Within DD-PBE0, F on O's site in amorphous In-Zn oxide (In:Zn = 1:2) (at an O site originally bonded to Zn at 1.88 Å, In at 2.03 Å, In at 2.05 Å) (remark: a learned potential made the glass; not checked against measurements; one site in one model) is found to have a transition level (+/-) below E_c of -0.15 eV. Within r2SCAN meta-GGA, substitutional P on Al sites at the Al3Sc(111)/O-terminated α-quartz SiO2(0001) coincidence interface (substituting for Al 1.1 Å from the interface plane, one solute atom per 0.87 nm², matched at 3:4 surface cells, rotated by 30°, SiO2 strained by 1.7% and 1.7%) (remark: not checked against measurements; an idealized interface, with no sites tried inside the SiO2; the partner has distorted; a lower structure may exist) is found to have a solute segregation energy, referenced to a substitutional site in bulk Al3Sc (negative values favour segregation) of -1.95 eV.